Calculated properties

gas-phase ion-pair formation e⁻ + Te(SiMe3)Cl → Te(SiMe3)⁺ + Cl⁻ + e⁻ by ωB97M-V//ωB97X-D3(BJ) (remark: not checked against measurements) -> 0 K thermochemical limit for the reaction 6.93 eV
melt-quenched amorphous InGaZnO4 (quench rate 270 K/ps), Ga atom (bonded to 4 O; 3.42 Å from the defect) at interstitial H (charge +1; as a hydroxyl; nearest metals In at 2.5 Å, Zn at 2.5 Å, Zn at 2.7 Å, Zn at 2.7 Å and In at 2.7 Å) by HSE06 on r2SCAN geometries (remark: such values missed their lab check; a learned potential made the glass) -> ⁷¹Ga quadrupolar coupling constant C_Q 15.9 MHz
monoclinic HfO2, B interstitial, net spin 0 μB at charge -1 and 1 μB at charge -2 by HISS (remark: one charge is never the lowest (negative U)) -> offset ΔQ of the potential energy curve minima for charge states -1 and -2 3.43 amu^½ Å, largest atom displacement on changing charge state, -1/-2 0.41 Å
solution-phase reaction C2H6O2 + [MoO4]²⁻ → H2O + [MoO3(C2H4O2)]²⁻ (solvent: water), ligand, in any protonation state: ethylene glycol by PBE0-D3(BJ)/SMD//B3LYP-D4 with no outer waters (remark: not checked against measurements, and ωB97M-V/SMD's mean absolute error on binding constants is 8.1 log units) -> logarithm of the equilibrium constant (log_10 K) at 25 °C -7.3
a-SiO2 with an OH site density of 4.1 sites/nm², Hf(NO3)4 adsorbed on a full inhibitor layer of (dimethylamino)trimethylsilane (bound by SiMe3(NMe2) + H* → SiC3H9* + C2H7N; 2.8 per nm²), 1.45 nm² cell by rev-vdW-DF2//r2SCAN+rVV10 (remark: not checked against measurements; one patch of a glass that a learned potential made; the slab has a lower form) -> energy of molecular adsorption, with negative values meaning bound -0.57 eV
surface reaction HBr_ads + O_ads → OH_ads + Br_ads on Mo(111) by optB88-vdW//rev-vdW-DF2 (remark: the same calculation in rev-vdW-DF2 missed its lab check) -> activation barrier from reactants adsorbed at infinite separation 0.02 eV
Sn replacing Ti at the (011) twin boundary in C54-phase TiSi2, one solute atom per 1.13 nm², with a the shortest axis and c the longest by GGA-PBEsol (remark: not checked against measurements; the fracture surfaces are metastable) -> solute-induced change in the work of separation per solute atom in the Rice-Wang model, lowest-energy site on either fracture surface (negative = embrittling) -3.08 eV
aqueous-phase Ge-O bond scission by H3PO4 in the SiGe oxide model cluster Ge(OH)2F-OSiH3, 3 further explicit waters, etchant at 1 mol/L, associative path by ωB97M-V/SMD//B3LYP-D4 (remark: this method missed its lab check; the change with temperature is unreliable) -> free energy of activation ΔG_act (80 °C, max. rise from reactants or any prior minimum) 62.2 kJ mol⁻¹, log10 of the per-bond transition state theory rate in s⁻¹ at 80 °C in 1 M etchant 3.7, free energy of activation ΔG_act (160 °C, max. rise from reactants or any prior minimum) 80.7 kJ mol⁻¹, log10 of the per-bond transition state theory rate in s⁻¹ at 160 °C in 1 M etchant 3.2
cubic In2O3, N interstitial, charge 0, spin 1/2, about C1 symmetry, nucleus: In with 5 O at 2.12 to 2.24 Å and 1 N at 2.16 Å, 2.16 Å from the atom with the most spin by PBEsol on HSE06 geometries (remark: the isotropic part lacks core polarization) -> isotropic hyperfine coupling constant a_iso for ¹¹⁵In -41.8 MHz, ¹¹⁵In anisotropic HF coupling A_aniso (A∥ = A_iso + 2A_aniso) 7.20 MHz
aqueous-phase conversion of [Ga(H2O)6]³⁺ to [Ga(H2PO4)(OH)(H2O)4]⁺ by uptake of HPO4²⁻ and loss of H2O, ligand, in any protonation state: phosphate by DLPNO-CCSD(T)/CBS//B3LYP-D4 plus ωB97M-V/SMD solvation with no outer waters (remark: the same calculation in ωB97M-V/SMD missed its lab check; the method's mean absolute error on like measurements is 9.5 log units) -> log K for binding at 25 °C 26.5
Cu2O(100) with 5.6 bridging OH/nm² (model of native copper oxide), reaction O-H* + MoOF4 → O-MoOF3* + HF, 1.43 nm² cell by r2SCAN+rVV10 (remark: not checked against measurements) -> reaction energy from the separated reactants to the adsorbed products -1.53 eV, net reaction energy with reactants and products at infinite separation -0.96 eV, product desorption energy 0.57 eV
interstitial H in amorphous In-Ga-Zn-O with an In:Ga:Zn atomic ratio of 1:4:1, 174-atom sample no. 4 by r2SCAN + transition-state theory (remark: a learned potential made the glass; not checked against measurements) -> proton/deuteron diffusivity ratio (100 °C) 2.2, proton/deuteron diffusivity ratio (200 °C) 1.9, proton/deuteron diffusivity ratio (300 °C) 1.8, proton/deuteron diffusivity ratio (400 °C) 1.7
F-covered monoclinic ZrO2(-111), 18.0 F atoms/nm², reaction Zr* + 4 F* + 2 CO(g) → Zr vacancy + ZrF4(CO)2(g) at a top Zr atom (originally bonded to already come out onto the surface, 6.4 Å from its site, and has 6 F), in a rebuilt form of the surface, 1.33 nm² cell by ωB97M-V//r2SCAN+rVV10 (remark: not checked against measurements; the surface has many rebuilt forms, and lower ones may exist; the surface is metastable, as it has a lower form) -> ΔE_rxn per atom removed (overall reaction) 1.99 eV
a-HfO2/a-SiO2 stack (model 2), Hf atom (bonded to 5 O at 1.91 to 2.38 Å; 1.3 Å into the amorphous HfO2 from the interface) in a stack by r2SCAN ΔSCF on HSE06 geometries (remark: atoms' shifts narrowly missed their lab check; one small model of the interface; the frozen core made Hf's shifts 21% too large in test molecules) -> Hf 4f core-level shift with respect to the mean binding energy in the a-HfO2 interior 0.17 eV
adsorbate-free Cu (111) facet, Cl atom (bonded to 3 Cu of the surface; one of 2 alike) of reacted GeCl2 (split into Ge (on Cu) and 2 × Cl (on Cu)), coverage 1.14 per nm² by r2SCAN+rVV10 (remark: other products may be lower) -> shortest Cl–Cu_surf bond distance 2.36 Å, longest Cl–Cu bond length to the surface 2.37 Å, z − z(top heavy atom of the adsorbate-free surface) 1.9 Å
Al/Ni-terminated NiAl(110) with adsorbed PF by rev-vdW-DF2 -> shortest P-Ni distance (adsorbate P, surface Ni) 2.17 Å, shortest P-Al distance (adsorbate P, surface Al) 2.42 Å, intra-adsorbate F–P bond length 1.62 Å
polar orthorhombic (Pca21) ZrO2 with Ba on 3.12% of the cation sites and compensating vacancies on 1.56% of the O sites, (001) film at -2% biaxial strain, one quasi-random Zr31BaO63 cell, single domain, axis 1 the long one and 3 along the polarization as counted from fluorite by r²SCAN (remark: not checked against measurements) -> elastic constant C11 408 GPa, elastic constant C22 354 GPa, elastic constant C33 378 GPa, elastic constant C23 133 GPa, elastic constant C13 124 GPa, elastic constant C12 173 GPa
amorphous In-Ga-Zn oxide (In:Ga:Zn = 10:1:1), O vacancy (charge +1) by LAK on r2SCAN geometries (remark: not checked against measurements; a learned potential made the glass; such forms are almost never the stable ones; some sites may ionize in a larger cell; some sites ionize in HSE06) -> SD of the complete ESR hyperfine pattern from In, Ga and H (9-site average) 222.4 mT, rms width of the whole ESR spectrum from In, Ga and H hyperfine splittings (smallest of 9 sites) 43.4 mT, SD of the complete ESR hyperfine pattern from In, Ga and H (maximum of 9 sites) 484.1 mT, standard deviation (1σ) across 9 sites of the overall rms ESR linewidth from In, Ga and H hyperfine coupling 150.8 mT
bare (110) face of tungsten, reaction C4H11OSi* → CH3* + C3H8OSi* at a full inhibitor layer of methoxytrimethylsilane (bound by SiMe3(OMe) → SiC4H11O* + ½ H2; 2.7 per nm²), 1.48 nm² cell by r2SCAN+rVV10 (remark: this method missed its lab check on layers' densities and losses; other bonds change too; some of the layer's molecules broke further as it was packed) -> activation energy (E_act) 1.12 eV
In-Ga-Zn oxide (amorphous, 2:1:2 metal atomic ratio), Zn atom (neighbours O at 1.91, 1.95, 2.03 and 2.03 Å; H at 1.78 Å; nearest metal In at 2.91 Å; 1.78 Å from the defect) at an O vacancy holding two H (charge +1; as two H on metals; the missing O was bonded to 3 In and 1 Zn; nearest metals In at 2.0 Å, Zn at 2.1 Å, In at 2.3 Å, In at 2.5 Å and Zn at 3.6 Å) by r²SCAN (remark: a learned potential made the glass; the structure isn't a minimum in HSE06; the isotropic part lacks core polarization; this form is never the stable one in HSE06) -> a_iso(⁶⁷Zn) -54.9 MHz, smallest-magnitude principal component of the zinc-67 hyperfine interaction -36.5 MHz, intermediate-magnitude ⁶⁷Zn A-tensor principal component -59.5 MHz, principal value of A(⁶⁷Zn) with the largest magnitude -68.7 MHz
gas-phase reaction Ga(iBu)3 → GaH(iBu)2 + Me2C=CH2 by ωB97M(2)//PBE0-D3(BJ) (remark: not checked against measurements) -> enthalpy change of the reaction at 298 K 100.1 kJ mol⁻¹
CH3N(C)CH2(a) → CH3NC(a) + CH2(a) on the iridium (111) surface by RPBE//rev-vdW-DF2 (remark: not checked against measurements) -> surface reaction energy ΔE, each adsorbate in its own cell -0.37 eV
4H-CSi, Y incorporated on the Si sublattice, 4H polytype, quasi-cubic (k) Si site, charge -1, no free-carrier scattering, 1e20 defects/cm³, 300 K, relaxation-time approximation by HSE06 (partly with r2SCAN force constants) + T-matrix and Boltzmann transport (remark: the same calculation in r2SCAN missed its lab check on dopants that give free carriers; the defect's scattering is probably a little low; from a small supercell, whose images affect the defect strongly) -> frequency up to which the spectral thermal conductivity integrates to 50% of κ_lat 2.6 THz, Λph at 50% cumulative κph 870 nm
gas-phase reaction Ir(MeCp)(chd) → Ir(chd) + MeCp, chd: 1,3-cyclohexadiene by r2SCAN-D4//PBE0-D3(BJ) (remark: not checked against measurements) -> bond dissociation enthalpy (BDE) at 298 K 489.1 kJ mol⁻¹